Relaxed structures from a DFT study of these cases:
- AlCl3 adsorbed on a full inhibitor layer of (dimethylamino)trimethylsilane (bound by SiMe3(NMe2) → SiC5H14N* + ½ H2; 2.0 per nm²) on bare Mo(110)
- the reaction AlCl3 → AlCl2* + Cl* at a full inhibitor layer of (dimethylamino)trimethylsilane (bound by SiMe3(NMe2) → SiC5H14N* + ½ H2; 2.0 per nm²) on bare Mo(110)
- the reaction AlCl3 → AlCl* + Cl* + Cl* at a full inhibitor layer of (dimethylamino)trimethylsilane (bound by SiMe3(NMe2) → SiC5H14N* + ½ H2; 2.0 per nm²) on bare Mo(110)
- AlCl3 adsorbed on a full inhibitor layer of (dimethylamino)trimethylsilane (bound by SiMe3(NMe2) → SiC5H14N* + ½ H2; 2.0 per nm²), less one molecule per cell, on bare Mo(110)
- the reaction AlCl3 → AlCl* + Cl* + Cl* at a full inhibitor layer of (dimethylamino)trimethylsilane (bound by SiMe3(NMe2) → SiC5H14N* + ½ H2; 2.0 per nm²), less one molecule per cell, on bare Mo(110)

They can include metastable forms and reference structures, such as a clean host or a free molecule. Learned potentials proposed many of the starting structures, and made any amorphous part.

A slab (AlC10Cl3H28Mo88N2Si2), relaxed in r2SCAN+rVV10 with the first 44 atoms held:
134
Lattice="12.9631 0 0 -6.1003 11.8623 0 0 0 25" pbc="T T F"
Mo 6.482 0 6
Mo 9.15 0.539 6
Mo 11.819 1.078 6
Mo 1.525 1.618 6
Mo 4.194 2.157 6
Mo 6.863 2.696 6
Mo 9.532 3.235 6
Mo -0.762 3.774 6
Mo 1.906 4.314 6
Mo 4.575 4.853 6
Mo 7.244 5.392 6
Mo -3.05 5.931 6
Mo -0.381 6.47 6
Mo 2.288 7.01 6
Mo 4.957 7.549 6
Mo 7.625 8.088 6
Mo -2.669 8.627 6
Mo 0 9.166 6
Mo 2.669 9.706 6
Mo 5.338 10.245 6
Mo -4.957 10.784 6
Mo -2.288 11.323 6
Mo 0 0 8.223
Mo 2.669 0.539 8.223
Mo 5.338 1.078 8.223
Mo 8.007 1.618 8.223
Mo 10.676 2.157 8.223
Mo 0.381 2.696 8.223
Mo 3.05 3.235 8.223
Mo 5.719 3.774 8.223
Mo 8.388 4.314 8.223
Mo -1.906 4.853 8.223
Mo 0.763 5.392 8.223
Mo 3.431 5.931 8.223
Mo 6.1 6.47 8.223
Mo 8.769 7.01 8.223
Mo -1.525 7.549 8.223
Mo 1.144 8.088 8.223
Mo 3.813 8.627 8.223
Mo 6.482 9.166 8.223
Mo -3.813 9.706 8.223
Mo -1.144 10.245 8.223
Mo 1.525 10.784 8.223
Mo 4.194 11.323 8.223
Mo 6.473 0.01 10.449
Mo 11.828 1.087 10.448
Mo -0.763 3.757 10.41
Mo -0.413 6.463 10.447
Mo 7.601 8.098 10.443
Mo -0.011 9.185 10.43
Mo 9.142 0.536 10.47
Mo 1.527 1.619 10.463
Mo 4.188 2.142 10.463
Mo 6.872 2.711 10.48
Mo 9.546 3.236 10.457
Mo 1.898 4.298 10.458
Mo 4.584 4.85 10.469
Mo 7.255 5.398 10.464
Mo 9.889 5.923 10.466
Mo 2.314 7.009 10.459
Mo 4.956 7.54 10.462
Mo -2.685 8.617 10.469
Mo 2.668 9.719 10.471
Mo 5.32 10.235 10.475
Mo -4.943 10.798 10.459
Mo -2.285 11.323 10.452
Mo -1.094 10.21 12.538
Mo -0.004 0.007 12.599
Mo 5.352 1.077 12.614
Mo 8.019 1.625 12.555
Mo 10.683 2.181 12.587
Mo 3.019 3.272 12.636
Mo 5.692 3.765 12.569
Mo -1.934 4.832 12.572
Mo 0.754 5.374 12.585
Mo 3.393 5.892 12.648
Mo 6.111 6.528 12.611
Mo 8.807 6.957 12.637
Mo 1.076 8.103 12.55
Mo 6.557 9.192 12.552
Mo -3.799 9.69 12.598
Mo 4.268 11.384 12.6
Mo 2.702 0.496 12.671
Mo 0.418 2.668 12.665
Mo -1.523 7.568 12.651
Mo 1.525 10.748 12.664
Mo 8.314 4.275 12.767
Mo 3.76 8.635 12.755
C -2.605 6.338 14.334
H -1.944 5.398 14.491
C 1.56 2.98 14.592
Cl 4.599 6.961 14.63
Cl 3.213 10.421 14.606
H 2.632 3.334 14.708
Al 1.666 6.847 14.659
H -1.938 7.108 14.809
H 4.947 0.251 14.975
H 6.538 11.688 14.983
N 2.831 0.376 15.053
H 1.034 3.814 15.083
N 8.347 4.322 15.172
H -2.607 10.235 15.179
H -4.379 10.43 15.16
H 4.305 1.892 15.279
H 8.597 2.224 15.295
H 10.109 3.142 15.362
H 6.501 3.319 15.364
H 6.375 5.089 15.388
H 7.228 7.475 15.424
C 4.164 0.833 15.5
C -3.441 10.852 15.537
Si 1.526 1.476 15.675
C 9.067 3.132 15.691
C 6.971 4.243 15.721
Si 9.154 5.877 15.69
C -0.061 0.496 15.818
H 12.058 1.182 15.933
C 7.937 7.191 16.2
H 8.525 8.082 16.446
H 4.305 0.664 16.575
H -3.45 10.808 16.637
H 6.844 11.724 16.709
H 9.029 3.095 16.786
H 6.986 4.221 16.82
Cl 1.695 6.666 16.781
H -1.97 4.818 17.036
H 7.392 6.895 17.1
C -2.788 5.518 17.221
C 1.961 1.961 17.436
H 2.833 2.617 17.484
H -2.337 6.455 17.559
H 1.12 2.517 17.86
H 9.573 5.13 18.047
H 2.14 1.1 18.085
